In₂ZnCoLi₄ in #160 by RPBE → density of states N(E) averaged over approximately EF ± 0.2 eV 0.450 states/eV per atom
VN in #194, +1% (0001) biaxial strain, out-of-plane dimension fixed by DFT-LDA → density of states N(E) averaged over approximately EF ± 0.2 eV 0.421 states/eV per atom, mean magnitude of the group velocity on the Fermi surface 2.830 10⁵ m/s
Nb₂TaC₃ in #71, -3.6% (100) biaxial strain, out-of-plane dimension fixed by GGA-PBE → density of states N(E) averaged over approximately EF ± 0.2 eV 0.316 states/eV per atom, elastic strain energy 75.33 meV/atom, average in-plane normal stress (+ tensile, − compressive) -32.24 GPa
SrGa2 in P6/mmm, -1.5% uniaxial strain along [1-100] by optB88-vdW → density of states N(E) averaged over approximately EF ± 0.2 eV 0.446 states/eV per atom, mean magnitude of the group velocity on the Fermi surface 5.537 10⁵ m/s, elastic strain energy 1.917 meV/atom, uniaxial normal stress (compression negative) -1.665 GPa
NiRu in #123, sheared by +3% between the [001] and [100] axes by GGA-PBEsol → density of states N(E) averaged over approximately EF ± 0.2 eV 1.367 states/eV per atom, mean magnitude of the group velocity on the Fermi surface 3.701 10⁵ m/s, elastic strain energy 6.516 meV/atom, shear stress component 5.887 GPa
Pb₂Si₃C₃Sn₂ in #160 by rev-vdW-DF2 → density of states N(E) averaged over approximately EF ± 0.2 eV 0.328 states/eV per atom
SnTiSe₂Te₂, two-dimensional (2D) nanosheet, constrained to the HfSnSe₂Te₂ lattice by rev-vdW-DF2 → density of states N(E) averaged over approximately EF ± 0.2 eV 0.346 states/eV per atom
C54-TiSi₂, +1.5% (001) biaxial strain by GGA-PBE → density of states N(E) averaged over approximately EF ± 0.2 eV 0.372 states/eV per atom, elastic strain energy 5.508 meV/atom, average in-plane normal stress (+ tensile, − compressive) 4.550 GPa
NbTaTiC₃ in #156, +2.25% (101̄0) biaxial strain by DFT-LDA → density of states N(E) averaged over approximately EF ± 0.2 eV 0.329 states/eV per atom, elastic strain energy 20.83 meV/atom, average in-plane normal stress (+ tensile, − compressive) 13.73 GPa
ZrIrP₂ in #129 by GGA-PBE → density of states N(E) averaged over approximately EF ± 0.2 eV 0.436 states/eV per atom, single-crystal elastic constant C11 192.8 GPa, single-crystal elastic constant C12 205.4 GPa, single-crystal elastic constant C13 96.59 GPa, single-crystal elastic constant C33 254.4 GPa, single-crystal elastic constant C44 72.52 GPa
PdCo₂ in #164 by GGA-PBE → density of states N(E) averaged over approximately EF ± 0.2 eV 0.806 states/eV per atom, mean magnitude of the group velocity on the Fermi surface 3.968 10⁵ m/s, spin polarisation in the vicinity of the Fermi level -58.77 %, max. atomic spin moment ms 1.794 Bohr magnetons
Bi₂CoLi₆ in #189 by DFT-LDA (remark: doubtful) → density of states N(E) averaged over approximately EF ± 0.2 eV 0.648 states/eV per atom
GeSe2, sheet, +1.6% biaxial strain in its plane by GGA-PBEsol → density of states N(E) averaged over approximately EF ± 0.2 eV 0.280 states/eV per atom, elastic strain energy 5.514 meV/atom, mean normal membrane stress (tension positive) 1.451 N/m
L12 Rh₃Hf, under 4 GPa pressure by RPBE → density of states N(E) averaged over approximately EF ± 0.2 eV 0.919 states/eV per atom, mean magnitude of the group velocity on the Fermi surface 4.161 10⁵ m/s
D03 Fe3Ga in Fm-3m, on the lattice of Fe3Al by GGA-PBEsol → density of states N(E) averaged over approximately EF ± 0.2 eV 0.903 states/eV per atom, mean magnitude of the group velocity on the Fermi surface 2.546 10⁵ m/s, spin polarisation in the vicinity of the Fermi level -42.58 %, max. atomic spin moment ms 2.426 Bohr magnetons [lab value: unstrained Fe3Ga (Fm-3m): ordered moment = 1.5 μB (for Fe, 298 K, site A)]
B31 NiSi, sheared by +2.25% between the [100] and [010] axes by GGA-PBEsol → density of states N(E) averaged over approximately EF ± 0.2 eV 0.286 states/eV per atom
Zr₃HfN₄ in #221 by GGA-PBEsol → density of states N(E) averaged over approximately EF ± 0.2 eV 0.322 states/eV per atom, shear modulus (VRH average) 164.4 GPa, Young's modulus (Voigt–Reuss–Hill average) 411.1 GPa, single-crystal elastic constant C11 612.0 GPa, single-crystal elastic constant C12 105.4 GPa, single-crystal elastic constant C44 122.2 GPa
OsNbLi₂O₆ in #146, -0.8% (0001) biaxial strain by GGA-PBE → density of states N(E) averaged over approximately EF ± 0.2 eV 0.372 states/eV per atom, spin polarisation in the vicinity of the Fermi level 43.12 %, max. atomic spin moment ms 1.536 Bohr magnetons, elastic strain energy 1.157 meV/atom, average in-plane normal stress (+ tensile, − compressive) -1.733 GPa
Si2CGe in P3m1, at 2 GPa by GGA-PBEsol → density of states N(E) averaged over approximately EF ± 0.2 eV 0.260 states/eV per atom, mean magnitude of the group velocity on the Fermi surface 5.916 10⁵ m/s
HfTiVN3 in P3m1, -0.8% biaxial strain in the (11-20) plane by GGA-PBEsol (remark: doubtful) → density of states N(E) averaged over approximately EF ± 0.2 eV 0.504 states/eV per atom
ZnNa₆Ge₂ in #12 by GGA-PBEsol → density of states N(E) averaged over approximately EF ± 0.2 eV 0.097 states/eV per atom
MnV₂Si in #225, constrained to the Mo₂MnSi lattice by GGA-PBEsol (remark: doubtful) → density of states N(E) averaged over approximately EF ± 0.2 eV 1.218 states/eV per atom, mean magnitude of the group velocity on the Fermi surface 2.331 10⁵ m/s, spin polarisation in the vicinity of the Fermi level -25.26 %, max. atomic spin moment ms 1.970 Bohr magnetons
Co₂Hf in #227, under 6 GPa pressure by PW91 → density of states N(E) averaged over approximately EF ± 0.2 eV 1.218 states/eV per atom
Cr₂PBr₂I in #25 by DFT-LDA → density of states N(E) averaged over approximately EF ± 0.2 eV 0.309 states/eV per atom, spin polarisation in the vicinity of the Fermi level 99.99 %, max. atomic spin moment ms 3.587 Bohr magnetons